Formula, Space group, Method, Theoretical E_gap [eV]
WPt, Pmma, WC, 0.00